Computed values

When Mn9Ag2IrN3 (P-3m1) is calculated with PBE+rVV10L (remark: doubtful: it includes the strain energy of another functional's geometry), the energy of mixing from Mn3IrN and Mn3AgN in the Pm-3m structure is -4.645 meV/atom.